DFT results

| crystal | space group | system | theory | position of the strongest Raman peak between 50 and 125 cm⁻¹ [cm^-1] | differential Raman cross-section per unit volume of the most intense peak between 50 and 125 cm⁻¹ [10⁻⁹ per cm and steradian] | combined scattering efficiency of all Raman peaks from 50 to 125 cm⁻¹ (longitudinal optical phonons omitted) [10⁻⁹ per cm and steradian] | area of the dominant Raman band in the 50–125 cm⁻¹ window normalised to the whole-spectrum area [%] | maximum zone-center phonon frequency without the nonanalytic correction [cm^-1] |
|---|---|---|---|---|---|---|---|---|
| Sr2ScAsO6 | No. 87 | window: 50 125 | DFT-PBEsol | 95 | 34.7 | 34.7 | 10 | 791 |